{"formula": "Nb₂Ni₃Si", "sg": "P6₃/mmc", "case": "neutral vacancy on the Si sublattice, 36-atom cell", "xc": "r²SCAN+rVV10", "remark": "doubtful: the average over energy may be far from the value at the Fermi level itself, and can even change the other way", "N(E) within ~0.4 eV of EF [states/eV per atom]": 1.167}
{"formula": "GaBAsSb", "sg": "Pmm2", "xc": "r²SCAN+SOC", "N(E) within ~0.4 eV of EF [states/eV per atom]": 0.053}
{"formula": "Be₂Hf", "sg": "P6/mmm", "case": "As dopant on a Be site, 1 in 24", "xc": "MS2", "N(E) within ~0.4 eV of EF [states/eV per atom]": 0.486}
{"formula": "Ti₂WCo₃Ge₃", "sg": "Amm2", "xc": "hybrid DFT (HSE06)", "N(E) within ~0.4 eV of EF [states/eV per atom]": 0.408, "spin polarization around the Fermi energy [%]": 7.42, "maximum local spin moment [Bohr magnetons]": 1.611}
{"formula": "YRu₆As₄", "sg": "P6̄m2", "case": "neutral Y self-interstitial, 33-atom cell", "xc": "DFT (r2SCAN)", "remark": "doubtful: the average over energy may be far from the value at the Fermi level itself, and can even change the other way", "N(E) within ~0.4 eV of EF [states/eV per atom]": 0.457}
{"formula": "Pd₃Al", "sg": "Pm3̄m", "xc": "DFT-PBEsol", "N(E) within ~0.4 eV of EF [states/eV per atom]": 0.714}
{"formula": "Pt₂Sn₃", "sg": "P6₃/mmc", "case": "Al dopant on a Sn site (10-fold site), 4.17% Al", "xc": "optB88-vdW", "N(E) within ~0.4 eV of EF [states/eV per atom]": 0.328}
{"formula": "Pd₃Cu₃In₂", "sg": "Pmmm", "xc": "DFT-PBEsol", "N(E) within ~0.4 eV of EF [states/eV per atom]": 0.311}
{"formula": "BaNi4Au8", "sg": "I4/mmm", "case": "neutral B interstitial, 26-atom cell", "xc": "SCAN+rVV10", "N(E) within ~0.4 eV of EF [states/eV per atom]": 0.696}
{"formula": "Ti3Nb3Al10", "sg": "Cmmm", "case": "neutral Al vacancy (next to 6 Al, 2 Nb and 4 Ti), 32-atom cell", "xc": "hybrid DFT (HSE06)", "N(E) within ~0.4 eV of EF [states/eV per atom]": 0.416}
{"formula": "Y3PBi2", "sg": "P-3m1", "case": "neutral P-on-Bi antisite, 24-atom cell", "xc": "rMS-RPBEl", "N(E) within ~0.4 eV of EF [states/eV per atom]": 0.201}
{"formula": "VAl₁₂", "sg": "Im3̄", "case": "neutral Al self-interstitial, 52-atom cell", "xc": "DFT-PBEsol", "N(E) within ~0.4 eV of EF [states/eV per atom]": 0.477}